DFT results

Calculations on SiF<sub>2</sub>I* on Si-terminated TiSi<sub>2</sub>(021) (C49 phase, cell with a < c < b) with RPBE//rev-vdW-DF2 (remark: the same calculation in rev-vdW-DF2 missed its lab check; a pose with a barely broken bond is lower; some starts fell apart, so it may be short-lived) yield an E<sub>form</sub> using HF, SiH<sub>4</sub>, HI and H<sub>2</sub> gases as references of -3.04 eV.
Calculations on NHN* dissociation to NH* + N* at the (321) surface of molybdenum with rev-vdW-DF2 (remark: this method missed its lab check) yield an E<sub>TS</sub> − E<sub>IS</sub>, with the adsorbed reactant as initial state of 0.08 eV.
Calculations on the appearance of O⁺ from gaseous TaOBr under electron impact (co-products: TaBr + 2 e⁻) with PBE0-D3(BJ)//ωB97X-D3(BJ) (remark: not checked against measurements; a ground state's spin is unsure) yield a thermodynamic threshold energy at 0 K of 21.86 eV.
With transition-state theory on optB88-vdW//r²SCAN+rVV10, we obtain for dicarbonyl(methylcyclopentadienyl)(nitrosyl)molybdenum adsorbed on a full inhibitor layer of acetylacetone (enol) (bound by Hacac + NH2* → C5H7O2* + NH3; 3.4 per nm²), less one molecule per cell, on amorphous Si<sub>3</sub>N<sub>4</sub>, surface groups: 4.3 NH<sub>2</sub>/nm² + 4.3 NH/nm² (in-plane cell area 1.16 nm²) (remark: not checked against measurements; one patch of a glass that a learned potential made; the slab has a lower form; with estimated vibrations) an activation energy for molecular desorption from the Arrhenius equation at 250 °C of 0.92 eV, a log10 of the rate coefficient for molecular desorption in s⁻¹ at 150 °C of 6.9, a log10 of the rate coefficient for molecular desorption in s⁻¹ at 250 °C of 9.1 and a log10 of the rate coefficient for molecular desorption in s⁻¹ at 350 °C of 10.5.